Simulation summary

formula; space group; system; functional; remark; result
NbSi2; Cmcm; -; HSEsol; -; density of electronic states g(E) within roughly 0.2 eV on either side of the Fermi level 0.309 states/eV per atom
rhombohedral SrYB2O6; R-3, No. 148; -; HISS; doubtful: the average over energy may be far from the value at the Fermi level itself, and can even change the other way; density of electronic states g(E) within roughly 0.2 eV on either side of the Fermi level 0.698 states/eV per atom
hexagonal Sc3IrRh2Ga3; P-62m, No. 189; -; DFT-PBEsol; doubtful; density of electronic states g(E) within roughly 0.2 eV on either side of the Fermi level 0.609 states/eV per atom
KIrS2; R-3m; -; MS-B86bl; -; "density of electronic states g(E) within roughly 0.2 eV on either side of the Fermi level 0.184 states/eV per atom; mean magnitude of the group velocity on the Fermi surface 2.124 10⁵ m/s"
tetragonal In3BN2P2; P-4m2, No. 115; +0.75% biaxial strain in the (001) plane; r2SCAN+SOC; -; "density of electronic states g(E) within roughly 0.2 eV on either side of the Fermi level 0.086 states/eV per atom; energy relative to the unstrained structure 0.908 meV/atom; direction-averaged in-plane stress σip (positive for tension) 1.169 GPa"
monoclinic Y4CNS2; P2/m, No. 10; -; LDA (VWN); -; density of electronic states g(E) within roughly 0.2 eV on either side of the Fermi level 0.224 states/eV per atom
tetragonal ZrIr2Zn; P4/mmm, No. 123; -0.75% biaxial strain in the (110) plane; WC; -; "density of electronic states g(E) within roughly 0.2 eV on either side of the Fermi level 0.222 states/eV per atom; mean magnitude of the group velocity on the Fermi surface 5.628 10⁵ m/s"
beta-Sn; -; -; DFT-HSE06; -; "density of electronic states g(E) within roughly 0.2 eV on either side of the Fermi level 0.409 states/eV per atom; mean magnitude of the group velocity on the Fermi surface 14.49 10⁵ m/s"
HfPtCuIn; F-43m; -; mBEEF; -; "density of electronic states g(E) within roughly 0.2 eV on either side of the Fermi level 0.338 states/eV per atom; mean magnitude of the group velocity on the Fermi surface 4.773 10⁵ m/s"
orthorhombic Ta2Se5; Cmmm, No. 65; -; r2SCAN+D3(BJ)-ATM; -; density of electronic states g(E) within roughly 0.2 eV on either side of the Fermi level 0.556 states/eV per atom
tetragonal BaScZn; P4/mmm, No. 123; -; DFT-r2SCAN; -; "density of electronic states g(E) within roughly 0.2 eV on either side of the Fermi level 1.343 states/eV per atom; direction-averaged ωp 3.654 eV; free-carrier plasma energy in the ab plane 3.796 eV; Drude plasma frequency for light polarized along c 3.350 eV; direction-averaged resistivity scaling figure of merit (ρ0λ) 12.78 10⁻¹⁶ Ω m²; ρλ figure of merit for basal-plane transport 11.58 10⁻¹⁶ Ω m²"
tetragonal Mg6PtAg; I4/mmm, No. 139; -; DFT-r2SCAN; -; density of electronic states g(E) within roughly 0.2 eV on either side of the Fermi level 0.263 states/eV per atom
VPt; P4/mmm; +1.5% biaxial strain in the (100) plane; OFR2; -; "density of electronic states g(E) within roughly 0.2 eV on either side of the Fermi level 0.694 states/eV per atom; mean magnitude of the group velocity on the Fermi surface 4.538 10⁵ m/s; energy relative to the unstrained structure 11.22 meV/atom; direction-averaged in-plane stress σip (positive for tension) 8.801 GPa"
omega-Ta; P6/mmm, No. 191; -; BLYP; -; "density of electronic states g(E) within roughly 0.2 eV on either side of the Fermi level 1.113 states/eV per atom; mean magnitude of the group velocity on the Fermi surface 4.504 10⁵ m/s"
1T-TiTe2; P-3m1; +3% shear strain between [1-100] and [0001]; DFT (LDA); -; "density of electronic states g(E) within roughly 0.2 eV on either side of the Fermi level 0.513 states/eV per atom; mean magnitude of the group velocity on the Fermi surface 3.940 10⁵ m/s"
tetragonal InB3P2Sb2; P-4m2, No. 115; -; DFT-PBEsol; -; density of electronic states g(E) within roughly 0.2 eV on either side of the Fermi level 0.069 states/eV per atom
tetragonal ZrNb2CN2; I4mm, No. 107; -; r2SCAN+SOC; -; density of electronic states g(E) within roughly 0.2 eV on either side of the Fermi level 0.305 states/eV per atom
orthorhombic Y2PtP; Amm2, No. 38; -; DFT (LDA); -; "density of electronic states g(E) within roughly 0.2 eV on either side of the Fermi level 0.516 states/eV per atom; mean magnitude of the group velocity on the Fermi surface 3.835 10⁵ m/s"
Lu4PAsBi2; P2/m; -; DFT-r2SCAN; -; density of electronic states g(E) within roughly 0.2 eV on either side of the Fermi level 0.156 states/eV per atom
monoclinic Rh3PtGa2; P2/m, No. 10; -; HISS; -; density of electronic states g(E) within roughly 0.2 eV on either side of the Fermi level 0.421 states/eV per atom
tetragonal Mo2RuAl; P4mm, No. 99; on the lattice of Mo2RuCu; TM; -; "density of electronic states g(E) within roughly 0.2 eV on either side of the Fermi level 0.758 states/eV per atom; mean magnitude of the group velocity on the Fermi surface 3.312 10⁵ m/s"
cubic CuNiP; F-43m, No. 216; -; DFT (LDA); -; "density of electronic states g(E) within roughly 0.2 eV on either side of the Fermi level 0.535 states/eV per atom; mean magnitude of the group velocity on the Fermi surface 6.817 10⁵ m/s"
hexagonal Ti6InSn2; P-62m, No. 189; -; OFR2; -; density of electronic states g(E) within roughly 0.2 eV on either side of the Fermi level 0.785 states/eV per atom
monoclinic MoSTe; C2/m, No. 12; -; DFT-HSE06; -; density of electronic states g(E) within roughly 0.2 eV on either side of the Fermi level 0.234 states/eV per atom
orthorhombic AgSn; Amm2, No. 38; -; DFT-HSE06; -; density of electronic states g(E) within roughly 0.2 eV on either side of the Fermi level 0.302 states/eV per atom
tetragonal TiLi; P4/nmm, No. 129; -; DFT-r2SCAN; doubtful; "density of electronic states g(E) within roughly 0.2 eV on either side of the Fermi level 0.807 states/eV per atom; mean magnitude of the group velocity on the Fermi surface 2.817 10⁵ m/s"
cubic AgCu4Sn; F-43m, No. 216; -; DFT-HSE06; -; density of electronic states g(E) within roughly 0.2 eV on either side of the Fermi level 0.339 states/eV per atom
cubic ZrSi; Fm-3m, No. 225; -; DFT (LDA); -; "density of electronic states g(E) within roughly 0.2 eV on either side of the Fermi level 0.256 states/eV per atom; mean magnitude of the group velocity on the Fermi surface 4.392 10⁵ m/s; direction-averaged ωp 2.568 eV; direction-averaged resistivity scaling figure of merit (ρ0λ) 36.74 10⁻¹⁶ Ω m²"
rhombohedral InGeTe2; R-3m, No. 166; +3% biaxial strain in the (0001) plane, other dimensions held; DFT-r2SCAN; -; "density of electronic states g(E) within roughly 0.2 eV on either side of the Fermi level 0.439 states/eV per atom; mean magnitude of the group velocity on the Fermi surface 7.171 10⁵ m/s; direction-averaged ωp 4.920 eV; free-carrier plasma energy in the ab plane 4.804 eV; Drude plasma frequency for light polarized along c 5.142 eV; direction-averaged resistivity scaling figure of merit (ρ0λ) 16.54 10⁻¹⁶ Ω m²"
hexagonal Sc4C2SbTe; P-6m2, No. 187; -; WC; -; density of electronic states g(E) within roughly 0.2 eV on either side of the Fermi level 0.320 states/eV per atom
tetragonal MoFe2ScN; P4/mmm, No. 123; on the lattice of MoFe2GaN; DFT (LDA); -; "density of electronic states g(E) within roughly 0.2 eV on either side of the Fermi level 1.269 states/eV per atom; degree of spin polarisation around EF -37.86 %; largest single-site spin moment (m_max) 1.338 Bohr magnetons"
trigonal ordered Ge0.5Sn0.5PbC; P3m1, No. 156; -; TPSS; -; density of electronic states g(E) within roughly 0.2 eV on either side of the Fermi level 0.421 states/eV per atom